NbPt2 (Immm) (+1.6% biaxial strain in the (001) plane) was studied in r²SCAN, where its distance from Nb to its farthest first-shell neighbor equals 2.852 Å and its out-of-plane strain ε$_⊥$ for the (001) orientation equals -1.184 %.
the Nb-Sn-Pb compound Nb$_{10}$SnPb (C2/m) (-1.5% uniaxial strain along [100]) was studied in r²SCAN, where its distance from Nb to its farthest first-shell neighbor equals 3.544 Å and its average transverse strain equals 0.540 %.
the barium lanthanum niobium oxide Ba$_2$LaNbO$_6$ (C2/m) (+2% uniaxial strain along [010]) was studied in r²SCAN, where its distance from Nb to its farthest first-shell neighbor equals 2.012 Å and its average transverse strain equals -0.557 %.
R-niobium pentoxide (+1% uniaxial strain along [010]) was studied in r²SCAN, where its distance from Nb to its farthest first-shell neighbor equals 2.207 Å and its average transverse strain equals -0.275 %.
Within r2SCAN+D3(BJ), NbS$_2$F$_2$ (P$\bar{1}$) is found to have a distance from Nb to its farthest first-shell neighbor of 2.145 Å.
NbRh5 (Cmmm) (-1.2% biaxial strain in the (001) plane) was studied in r²SCAN, where its distance from Nb to its farthest first-shell neighbor equals 2.734 Å and its out-of-plane strain ε$_⊥$ for the (001) orientation equals 1.108 %.
orthorhombic potassium niobate was studied in r²SCAN, where its distance from Nb to its farthest first-shell neighbor equals 2.185 Å.
Within r²SCAN, the Nb-Pd compound Nb$_2$Pd$_3$ (Immm) (+3% uniaxial strain along [010]) is found to have a distance from Nb to its farthest first-shell neighbor of 2.961 Å and an average transverse strain of -1.138 %.
NbGa (Cmcm) (-0.5% biaxial strain in the (010) plane) was studied in r²SCAN, where its distance from Nb to its farthest first-shell neighbor equals 3.171 Å and its out-of-plane strain ε$_⊥$ for the (010) orientation equals 0.340 %.
aluminum niobate (Cmmm) was studied in HSE06, where its distance from Nb to its farthest first-shell neighbor equals 1.975 Å.
Within r²SCAN, the niobium molybdenum silicide NbMoSi$_4$ (C2/m) (at 4.5 GPa) is found to have a distance from Nb to its farthest first-shell neighbor of 2.654 Å and a volume strain ε$_V$ of -2.168 %.